formula  symmetry  functional  excess enthalpy over a mechanical mixture of P4/mmm TiMnAl$_{2}$ and P4/mmm TiMnGa$_{2}$ [meV/atom]  Hill-averaged Poisson ratio  longitudinal sound speed in the polycrystalline material [km/s]  transverse elastic wave velocity in the polycrystal [km/s]  Debye temperature Θ$_{D}$ from the average sound velocity [K]
Al1 Ga3 Mn2 Ti2  I4mm, #107  DFT-PBEsol  -2.886  0.261  5.964  3.391  466.0
Al3 Ga1 Mn2 Ti2  I4mm, #107  DFT-PBEsol  -2.802  0.247  6.734  3.901  533.3